Calculated properties

C28H20N2O4 (C2/c) (at 3 GPa) was studied in r2SCAN+D3(BJ), where its volumetric strain equals -11.79 %.

Within r²SCAN, tetragonal Hf4MnFe3 (P4/mmm) (at 2 GPa) is found to have a volumetric strain of -1.136 %.

C4H12CuN2O4 (P21/c) (at 0.5 GPa) was studied in HSE06+D3, where its volumetric strain equals -2.515 %.

Within HSE06+D3, Xe (P63/mmc) (at 1.5 GPa) is found to have a volumetric strain of -28.77 %.

trigonal W2Mo2CrN5 (P3m1) (at 15 GPa) was studied in r²SCAN, where its volumetric strain equals -3.640 %.

LiCa2AgCl6 (R3) (at 1.5 GPa) was studied in HSE06, where its volumetric strain equals -4.355 %.

tetragonal NbCo3 (I4/mmm) (at 4.5 GPa) was studied in PBEsol, where its volumetric strain equals -1.829 %.

hexagonal Ti2ZrRuN4 (P-6m2) (at 3 GPa) was studied in r²SCAN, where its volumetric strain equals -1.196 %.

rhombohedral elemental fluorine (F) (R-3m) (at 2 GPa) was studied in HSE06+D3 (remark: doubtful: two programs disagree under rVV10), where its volumetric strain equals -18.04 %.

tetragonal Mg2Ge5ZnO8 (P4mm) (at 2 GPa) was studied in r2SCAN+rVV10, where its volumetric strain equals -4.738 %.

trigonal LuAgMo2O8 (P-3m1) (at 15 GPa) was studied in HSE06, where its volumetric strain equals -17.27 %.

Within r²SCAN, Zr4NiGa (P4/mcc) (at 3 GPa) is found to have a volumetric strain of -2.455 %.

Within HSE06, rhombohedral In3Al4P4As3 (R3m) (at 6 GPa) is found to have a volumetric strain of -6.737 %.

Within r²SCAN, rhombohedral Sn3Zn2Te5 (R-3m) (at 4 GPa) is found to have a volumetric strain of -6.749 %.

hexagonal La6InGa (P-6m2) (at 1 GPa) was studied in r²SCAN, where its volumetric strain equals -2.349 %.

tetragonal RbGaHf2O6 (P4/mmm) (at 10 GPa) was studied in r²SCAN, where its volumetric strain equals -5.410 %.

3R-niobium(IV) sulfide (at 1 GPa) was studied in r2SCAN+D3(BJ), where its volumetric strain equals -2.152 %.

Within r²SCAN, Ni3Te4 (R-3m) (at 15 GPa) is found to have a volumetric strain of -13.87 %.

Within r²SCAN, tetragonal V2MoNi (P4/mmm) (at 3 GPa) is found to have a volumetric strain of -1.297 %.

tetragonal MnPtCu2 (P4/mmm) (at 10 GPa) was studied in PBEsol, where its volumetric strain equals -4.771 %.

Within HSE06, chalcopyrite magnesium germanium diphosphide (at 4.5 GPa) is found to have a volumetric strain of -5.396 %.

oxammite (C2H10N2O5) (at 2 GPa) was studied in r2SCAN+D3(BJ), where its volumetric strain equals -6.283 %.

Within r²SCAN, rhombohedral Cd2Sn2ZnSe5 (R3m) (at 3 GPa) is found to have a volumetric strain of -4.150 %.

Within r²SCAN, hexagonal Hf6CoGa2 (P-62m) (at 12 GPa) is found to have a volumetric strain of -7.724 %.